DFT results

Task: estimate the r2SCAN ΔSCF on r2SCAN+rVV10 geometries result for a surface Co atom (bonded to H and 9 Co, and to C of the adsorbate; 0.1 Å above the adsorbate-free surface's top heavy atom) beside reacted RuCp2 (split into C10H9Ru (on Co) and H (on Co)) on clean (0001) surface of cobalt (surface coverage 1.19 nm⁻²) (remark: its lab check passed, but had no case like this; other products may be lower; about the mean of a spin-split line).
Answer: ΔE_B(Co 2p3/2) relative to the substrate line -0.12 eV, initial-state component of the Co 2p3/2 binding energy shift with respect to the substrate line -0.10 eV and Co 2p3/2 final-state shift vs. the substrate line -0.02 eV

Task: estimate the r2SCAN ΔSCF on r2SCAN+rVV10 geometries result for a surface Co atom (bonded to 7 Si, and to Ti of the adsorbate; 0.6 Å below the adsorbate-free surface's top heavy atom) beside intact adsorbed Ti(NMe2)4 on (111)-oriented CoSi₂ with a bare surface ending in the atomic planes Si, Co, Si (surface coverage 0.91 nm⁻²) (remark: its lab check passed, but had no case like this).
Answer: ΔE_B(Co 2p3/2) relative to the substrate line -0.19 eV, initial-state component of the Co 2p3/2 binding energy shift with respect to the substrate line -0.11 eV and Co 2p3/2 final-state shift vs. the substrate line -0.08 eV